{"formula": "NaScHfTiO6", "sg": "F-43m", "xc": "DFT-r2SCAN", "formation energy from the elements [eV per atom]": -3.04}
{"formula": "HfZrNO", "sg": "R3m", "xc": "LAK", "remark": "doubtful: it includes the strain energy of another functional's geometry", "formation energy from the elements [eV per atom]": -2.11}
{"formula": "Pb2RuMnO6", "sg": "I4/m", "xc": "PBE+U", "formation energy from the elements [eV per atom]": -1.57}
{"formula": "Zr2NiCo3", "sg": "R-3m", "xc": "MACE-MPA-0 (machine-learned potential)", "formation energy from the elements [eV per atom]": -0.34}
{"formula": "EuGe2", "sg": "P-3m1", "xc": "DFT-PBEsol", "formation energy from the elements [eV per atom]": -0.62}
{"formula": "NaLiBa2As2", "sg": "P-62m", "xc": "DFT-PBE", "formation energy from the elements [eV per atom]": -0.90}
{"formula": "C40 TaSi2", "xc": "DFT-PBEsol", "formation energy from the elements [eV per atom]": -0.58, "measured": "formation enthalpy -119.3 kJ/mol (hexagonal)"}
{"formula": "Sn3As4", "sg": "P63/m", "xc": "DFT (LDA)", "formation energy from the elements [eV per atom]": 0.21}
{"formula": "SrCaZrTiO6", "sg": "F-43m", "xc": "DFT-PBE", "formation energy from the elements [eV per atom]": -3.14}
{"formula": "CdZnAsI", "sg": "R3m", "xc": "PBEsol+D3(BJ)", "formation energy from the elements [eV per atom]": -0.21}
{"formula": "BaSrSnZrO6", "sg": "Pmmm", "xc": "DFT-PBEsol", "formation energy from the elements [eV per atom]": -2.84}
{"formula": "InAgO", "sg": "Cmme", "xc": "DFT-PBEsol", "remark": "doubtful: it includes the strain energy of another functional's geometry", "formation energy from the elements [eV per atom]": -0.27}
{"formula": "Sn2SiGeO8", "sg": "Imm2", "xc": "LAK", "formation energy from the elements [eV per atom]": -2.09}
{"formula": "In4P3As", "sg": "Cm", "xc": "DFT-PBEsol", "formation energy from the elements [eV per atom]": -0.20}
{"formula": "LaCu2", "sg": "P6/mmm", "xc": "MACE-MPA-0 (machine-learned potential)", "formation energy from the elements [eV per atom]": -0.22}
{"formula": "MgMn9Zn2O16", "sg": "C2", "xc": "PBE+U", "formation energy from the elements [eV per atom]": -2.09}